* TbAl2 (Fd-3m, #227): r2SCAN meta-GGA reflectance dip wavelength 390 nm, minimum reflectance of the dip 51 %